Calculated properties

crystal	space group	system	method	E_f [eV/atom]	observed
wurtzite-stannite Cu2MgSiS4	-	-	HSEsol	-0.88	-
SrSiO3 (strontium metasilicate)	Pm-3m	-	DFT-r2SCAN	-2.99	SrSiO3 (C2/c): formation enthalpy = -1601 kJ/mol, or -3.319 eV/atom (298 K)
Pr4RuHg	F-43m	-	r2SCAN+rVV10	-0.33	-
Y2ZnO4	Fd-3m	-	DFT-r2SCAN	-3.04	-
K2NaGaP2	Ibam	-	DFT-HSE06	-0.53	-
In7Ga8Al16MoO48	C2	-	DFT-r2SCAN	-2.52	-
Sb3S2	R-3m	-	r2SCAN+rVV10	-0.09	-
6H-Ba3InRu2O9	-	-	DFT-r2SCAN	-2.16	-
Ta2Cr3Si	P63/mmc	-	DFT-r2SCAN	-0.28	-
Cu2CdSnTe4	I-42m	-	DFT-r2SCAN	-0.27	-
LaCu5Sn	Pnma	-	DFT-r2SCAN	-0.26	-
LaIr4In6	P-6m2	-	DFT-r2SCAN	-0.40	-
BiScO3 (bismuth scandate)	R3c	-	r2SCANh	-2.54	-
KCu2TaSe4	Ama2	-	DFT-r2SCAN	-0.86	-
Co8Ni8Si32B	P4/mmm	no spin	DFT-r2SCAN	-0.32	-
Zr5Sb3S	P63/mcm	-	DFT-PBEsol	-1.06	-